With r2SCAN+rVV10, we obtain for Ca5Se6Sn (space group C2/m) a hydrostatic pressure coefficient of the energy gap of -77.1 meV/GPa, a calculated V(dE_g/dV) of 4.16 eV, a calculated direct-gap volume deformation potential aV of 3.92 eV and a K of 54.0 GPa. Calculations on AlMo4S8 (space group R3m) with r2SCAN meta-GGA yield a hydrostatic pressure coefficient of the energy gap of -14.8 meV/GPa, a calculated V(dE_g/dV) of 1.45 eV, a calculated direct-gap volume deformation potential aV of 0.99 eV, a logarithmic derivative of the magnetic moment with respect to volume of 0.47 and a K of 98.1 GPa. Calculations on BaCaCuF7 (space group P21/c) with r2SCAN meta-GGA yield a hydrostatic pressure coefficient of the energy gap of -18.4 meV/GPa, a calculated V(dE_g/dV) of 1.09 eV, a calculated direct-gap volume deformation potential aV of 0.69 eV, a logarithmic derivative of the magnetic moment with respect to volume of 0.04 and a K of 59.0 GPa. Calculations on H3ISi (space group P21/c) with r2SCAN+rVV10 yield a hydrostatic pressure coefficient of the energy gap of -260 meV/GPa, a calculated V(dE_g/dV) of 2.05 eV, a calculated direct-gap volume deformation potential aV of 0.50 eV and a K of 7.9 GPa. Calculations on Ca4FeN4 (space group Ibca) with r2SCAN meta-GGA yield a hydrostatic pressure coefficient of the energy gap of -8.2 meV/GPa, a calculated V(dE_g/dV) of 0.79 eV, a calculated direct-gap volume deformation potential aV of 1.42 eV, a logarithmic derivative of the magnetic moment with respect to volume of 0.20 and a K of 96.4 GPa. With r2SCAN meta-GGA, we obtain for CaMg3O4 (space group Pmmm) a hydrostatic pressure coefficient of the energy gap of 56.8 meV/GPa, a calculated V(dE_g/dV) of -8.43 eV, a calculated direct-gap volume deformation potential aV of -8.43 eV and a K of 149 GPa. Calculations on AuCuS3Se (space group P21/m) with r2SCAN meta-GGA yield a hydrostatic pressure coefficient of the energy gap of -16.4 meV/GPa, a calculated V(dE_g/dV) of 0.59 eV, a calculated direct-gap volume deformation potential aV of -0.18 eV and a K of 36.0 GPa. Calculations on Ba4PtO6 (space group R-3c) with r2SCAN meta-GGA yield a hydrostatic pressure coefficient of the energy gap of 10.1 meV/GPa, a calculated V(dE_g/dV) of -0.87 eV, a calculated direct-gap volume deformation potential aV of -0.72 eV and a K of 85.6 GPa. With r2SCAN+rVV10, we obtain for CoTe4Y5 (space group I4/m) a hydrostatic pressure coefficient of the energy gap of -62.7 meV/GPa, a calculated V(dE_g/dV) of 3.43 eV, a calculated direct-gap volume deformation potential aV of 2.73 eV, a logarithmic derivative of the magnetic moment with respect to volume of 0.72 and a K of 54.8 GPa. Calculations on Ge2K2O7Zr (space group C2/c) with r2SCAN meta-GGA yield a hydrostatic pressure coefficient of the energy gap of 41.3 meV/GPa, a calculated V(dE_g/dV) of -2.61 eV, a calculated direct-gap volume deformation potential aV of -3.59 eV and a K of 63.1 GPa. Calculations on LiOH·H2O (space group C2/m) with r2SCAN+rVV10 yield a hydrostatic pressure coefficient of the energy gap of 120 meV/GPa, a calculated V(dE_g/dV) of -4.38 eV, a calculated direct-gap volume deformation potential aV of -4.65 eV and a K of 36.4 GPa. With r2SCAN+rVV10, we obtain for C14H6Dy2K2O18 (space group P-1) (remark: 4f levels left out) a hydrostatic pressure coefficient of the energy gap of -26.9 meV/GPa, a calculated V(dE_g/dV) of 0.93 eV, a calculated direct-gap volume deformation potential aV of 0.91 eV and a K of 34.4 GPa.